1. BaSmMn$_{2}$O$_{5}$ in P4/nmm, tetragonal: HSE (remark: 4f moments left out) magnetic moment per atom 0.00 μ_B/atom
2. Sc$_{2}$RuIn in P4/mmm, tetragonal: GGA-PBE volumetric mass density 6.46 g/cm^3, energy relative to competing phases -98 meV per atom, energy of cohesion 4.90 eV per atom, N(E$_{F}$) 0.36 per eV per atom
3. magnesium fluoride (MgF$_{2}$) in Fd$\bar{3}$m, cubic: GGA-PBE magnetic moment per atom 0.00 μ_B/atom
4. sodium tetrathiotantalate (Na$_{3}$TaS$_{4}$) in P$\bar{4}$2$_{1}$c, tetragonal: r²SCANh ΔH$_{f}$ -1.35 eV per atom
5. CdI2-type magnesium bromide in P$\bar{3}$m1, trigonal: r²SCAN+rVV10 V/N 26.4 Å³/atom
6. ThNiP in P2$_{1}$3, cubic: r²SCAN ΔH$_{f}$ -1.05 eV per atom
7. CaNi$_{4}$As$_{4}$ in Cmmm, orthorhombic: the learned potential PET-OMATPES, at its own relaxed structure and not DFT's volume from machine-learning force field relaxation without DFT refinement 17.47 Å³/atom, formation energy E$_{f}$ from a purely MLIP-based relaxation -0.458 eV per atom, energy above hull after MLIP-only relaxation 75 meV per atom
8. Ni3CdN in Pm-3m: r²SCAN+rVV10 ΔH$_{f}$ -0.13 eV per atom